* a-SiO2 (4.1 OH/nm²), reaction Ru(tmm)(CO)3 → Ru(tmm)(CO)2* + CO (Ru(tmm)(CO)3 = tricarbonyl(trimethylenemethane)ruthenium) at a full inhibitor layer of (dimethylamino)dimethyl(3,3,3-trifluoropropyl)silane (bound by SiMe2(C2H4CF3)(NMe2) + H* → SiC5H10F3* + C2H7N; 2.1 per nm²), less one molecule per cell,, 1.45 nm² of surface per supercell: HSE06-D3(BJ)//r2SCAN+rVV10 (remark: not checked against measurements; one patch of a glass that a learned potential made; the slab has a lower form) transition-state energy (relative to the separated reactants) 1.16 eV, activation barrier (from the adsorbed state) 1.90 eV, shift of the transition-state energy by the inhibitor (inhibited less uninhibited surface, each at its best site) 0.21 eV, reaction energy (from the separated reactants to the adsorbed products) 0.87 eV, reaction energy (from the separated reactants to the separated products) 0.98 eV
* pristine (100) surface of TiN, reaction Ru(tmm)(CO)3 → Ru(tmm)(CO)2* + CO* (Ru(tmm)(CO)3 = tricarbonyl(trimethylenemethane)ruthenium) at a full inhibitor layer of phenol (bound by phenol → C6H5O* + ½ H2; 5.6 per nm²), less one molecule per cell,, at a gas pressure of 10 Pa, in a 1.78 nm² simulation cell: transition-state theory on r2SCAN+rVV10 (remark: not checked against measurements; from a constrained structure, not a true saddle; the final products' energy is unknown; with estimated vibrations) log10 of the net rate per site in s⁻¹, ignoring competing reactions (150 °C) -44.7, log10 of the net rate per site in s⁻¹, ignoring competing reactions (250 °C) -36.6, log10 of the net rate per site in s⁻¹, ignoring competing reactions (350 °C) -31.1